First-principles data

formula  system  method  remark  result
clean tungsten (110) surface  reaction C7H18NSi* → CH2* + C6H16NSi* at a full inhibitor layer of (diethylamino)trimethylsilane (bound by SiMe3(NEt2) → SiC7H18N* + ½ H2; 2.0 per nm²), in-plane cell area 1.48 nm²  r²SCAN+rVV10  this method missed its lab check on layers' densities and losses; the products may lie far above their lowest places  reaction energy (to the adsorbed products) -0.51 eV
amorphous HfO2 with 6.7 OH/nm²  reaction CoCp2 → Co(C5H5)* + C5H5* (CoCp2 = bis(cyclopentadienyl)cobalt), in-plane cell area 1.19 nm²  rev-vdW-DF2//r²SCAN+rVV10  not checked against measurements; a structure isn't fully relaxed; its electronic state is in doubt; one patch of a glass that a learned potential made  reaction energy (from the separated reactants to the adsorbed products) 1.11 eV